Calculated properties

We ran r2SCAN+U on F5 Ni1 Sc1 in #15 and found that its average QTAIM charge of Ni is 1.53 e, its average QTAIM charge of Sc is 2.27 e and its average QTAIM charge of F is -0.76 e.

We ran r2SCAN on Rh3 Ti2 in #139 and found that its average QTAIM charge of Ti is 1.51 e and its average QTAIM charge of Rh is -1.01 e.

When C12H34Cl2N4O2P2Pt in #2 is calculated with r2SCAN+rVV10, the number of electrons in occupied 3p states per Cl atom is 5.7 and the Cl 3p-band center vs. VBM (occupied states) is -0.73 eV.

When Co5Zn2AlB2 in P4/mbm is calculated with r2SCAN, the imaginary dielectric function ε_2 (interband only) at 3 eV is 9.5 and the imaginary dielectric function ε_2 (interband only) at 5 eV is 9.0.

We ran r2SCAN+SOC on Br2 H2 Hg1 Se1 in #36 and found that its VB spin splitting is 5 meV, its linear-in-k valence-band spin-splitting parameter is 0.08 eV Å, its spin-splitting energy ΔE (CB) is 0.00 meV and its coefficient α of the linear-in-k spin splitting in the conduction band is 0.10 eV Å.

When Hf1 Ir2 Mg1 in #123 is calculated with r2SCAN (remark: metallic, and in good metals electrons carry most of the heat), the ratio of bulk to shear moduli (K/G) is 2.28, the longitudinal sound velocity is 4.41 km s⁻¹, the S-wave velocity V_S is 2.32 km s⁻¹, the average elastic wave velocity v_m is 2.60 km s⁻¹, the Debye temperature T_D is 306 K and the minimal lattice thermal conductivity (k_min) is 0.79 W m⁻¹ K⁻¹.

When Sc2OI3 in C2/m is calculated with r2SCAN+rVV10 shifted to the HSE06 gap, the calculated absorption onset relative to the band gap is 0.43 eV, the E_onset (direct absorption, α = 10/μm) is 1.57 eV, the optical absorption coefficient for vertical transitions at a wavelength of 589 nm is 2.9 per μm and the ideal PCE at 0.5 μm absorber thickness (direct transitions only) is 17.3 %.

We ran r2SCAN on Cu1 Hf1 Ni1 in #63 and found that its shear modulus μ is 67.8 GPa, its Young's modulus (Y) is 179 GPa, its Poisson's ratio ν is 0.32, its theoretical density is 11.6 g/cm³, its bulk modulus (K) is 169 GPa and its universal anisotropy is 0.34.